- Al1 C4 Ru1 Ti6 in #187, neutral vacancy on the C sublattice (site 2 of 2), 48-site supercell: GGA-PBEsol density of states within about 0.4 eV of the Fermi level 0.429 states/eV per atom
- (010)-oriented Cd1 Pb1 Sn1 Te3 surface in #44, 12.6-Å-thick slab: r²SCAN surface energy 0.16 J/m2
- wolframite-type scandium tantalate, H substitutional on O (next to 2 Sc and 1 Ta), 1 of 16 replaced: r²SCAN net spin moment of the cell 1 μB
- Pt8 Ti1 in #139: HSE calculated band gap 0.00 eV
- LaCu4AsP2 in P4/nmm, neutral Cu-on-La antisite, 32-atom cell: vdW-DF-C09 density of states within about 0.4 eV of the Fermi level 0.247 states/eV per atom
- (001)-oriented B4 Co2 Ta1 surface in #71, 6.2-Å-thick slab: r²SCAN mean distance to the nearest neighbour 1.933 Å, distance between the film's outermost nuclei 4.461 Å, shortest distance between two atoms 1.783 Å
- B1 Sc6 Se5 in #12, neutral vacancy on the Se sublattice (site 1 of 3), 36-site supercell: HSE density of states within about 0.4 eV of the Fermi level 0.370 states/eV per atom
- ordered Cs0.5K0.5InI2 in #10, neutral vacancy on the In sublattice (site 2 of 2), 32-atom supercell, referenced to the pure elements: r²SCAN+rVV10 defect formation energy 1.01 eV
- ordered MoSe1.5Te0.5 in #12, 2D sheet, 1L: OFR2 (remark: doubtful) electron affinity 3.96 eV
- In1 Sc3 Zn2 in #123, Mg substitutional on In, 25% Mg-doped: LDA density of states within about 0.4 eV of the Fermi level 0.820 states/eV per atom
- Ru7Ir5 in P3m1: r²SCAN energy of formation -0.02 eV/atom
- (100)-oriented ordered GaAs0.4Sb0.6 surface in #119, 8.4-Å-thick slab: GGA-PBEsol electron affinity 4.09 eV
- Al2 Bi1 O6 Ti1 in #146, neutral Li in an interstitial position, 40-atom supercell, referenced to the pure elements: LDA (remark: doubtful: it includes the strain energy of another functional's geometry) defect formation energy 0.83 eV
- La1 Ni3 Zn2, (110)-oriented slab, ≈12-Å-thick layer with the outermost Ni substituted by Pt, indices in the ordered crystal's lattice basis: MS-B86bl calculated band gap 0.00 eV
- Th2Ge in I4/mcm, (101) surface, 4.6 Å film: r²SCAN work function 3.27 eV
- aluminum (Al) in #157, substitutional In atom (site 1 of 4), 1 of 54 replaced: MVS (remark: doubtful) density of states within about 0.4 eV of the Fermi level 0.415 states/eV per atom
- Hf2 In3 Mg1 in #123, Hg substitutional on In (next to 4 Hf, 4 In and 4 Mg), 16.7% Hg-doped: LDA density of states within about 0.4 eV of the Fermi level 0.502 states/eV per atom
- Fe1 Mn1 Sn1 Ta1 in #216: HSE (remark: doubtful: the k-points may have missed a band edge, or a crossing of bands) calculated band gap 1.62 eV
- SrMnSb2 in P4/nmm, (100) surface, 6.5 Å film: r²SCAN (remark: not the ground state) work function 3.49 eV
- (11-20)-oriented Co3 Ni1 Pt2 Si3 surface in #156, 3.8-Å-thick slab: GGA-PBEsol work function 5.07 eV
- Au2 Pd1 Zn2 in #166, neutral Au-on-Zn antisite, 35-site supercell: OFR2 density of states within about 0.4 eV of the Fermi level 0.245 states/eV per atom
- ordered Be3Cd0.5Hg0.5S4 in #216: GLLB-SC hole mass (harmonic mean over directions) 0.545 m_e
- tetragonal lead titanate, Sn substitutional on Pb, 1 of 8 replaced: LDA (remark: doubtful: it relaxed to a cell whose proportions differ from the given one's by over 8%) substitution energy 0.25 eV
- (010)-oriented As1 Fr1 Li2 surface in #59, 14.1-Å-thick slab: TM electron affinity 2.10 eV
- Li3AgCu2P2S8 in C2: PET-OMat-S+D3(BJ) (machine-learned potential) transverse speed of sound in a polycrystal 2.442 km/s, elastic Debye temperature 309.9 K
- ordered CdS0.5Te0.5 in #8: HSE calculated band gap 0.82 eV
- Ag1 Cs2 Cu1 Na4 O4 in #65: PBEsol+U mean electron mass 0.50 m_e
- (100)-oriented Cl1 F1 Rb1 surface in #139, 7.9-Å-thick slab: MS-PBEl ionization energy 5.22 eV
- Cd5S2Se3 in C2, (100) surface, 9.5 Å film: r²SCAN+rVV10 electron affinity 4.66 eV
- C3 Hf2 V1 in #164: LDA density of states within about 0.2 eV of the Fermi level 0.397 states/eV per atom
- Au3 Cu1 Mg1 in #15, Li substitutional on Mg, 1 of 6 replaced: r²SCAN substitution energy 0.13 eV
- Sr3Al2Ge2 in Immm, (010) surface, 4.8 Å film: HISS work function 2.54 eV